Simulation summary

compound, symmetry, theory, electronic DOS in a window of about ±0.4 eV centered on the Fermi energy [states/eV per atom], electron spin polarization in an energy window around E_F [%], largest single-site spin moment (m_max) [μ_B]
TiCo2, Pnma, v2-sregTM, 0.753, -17.43, 0.880